Calculated properties

tetragonal PtNb<sub>2</sub>Si<sub>2</sub> (P4/mbm), Au on the Pt site, 1/6 substitution
functional: r²SCAN
substitutional energy: 1.7 eV

beta-ThNa<sub>2</sub>F<sub>6</sub>, neutral H in an interstitial position, 27-atom supercell
functional: GGA-PBEsol
M<sub>tot</sub> per cell: 0.926 Bohr magnetons
maximum local spin moment: 0.248 Bohr magnetons

triclinic In<sub>3</sub>Hg<sub>2</sub>Ag<sub>3</sub>Te<sub>2</sub>Se<sub>6</sub> (P1)
functional: GGA-PBEsol
E<sub>mix</sub> (ref. Ag<sub>3</sub>Hg<sub>2</sub>In<sub>3</sub>Te<sub>8</sub> and Ag<sub>3</sub>Hg<sub>2</sub>In<sub>3</sub>Se<sub>8</sub>, both P-4): 7.866 meV/atom

tetragonal Ru<sub>4</sub>NbY<sub>3</sub> (P4/mmm), neutral Y-site vacancy (14-fold site), 32-atom supercell
functional: r²SCAN
density of states within about 0.4 eV of the Fermi energy: 0.630 states/eV per atom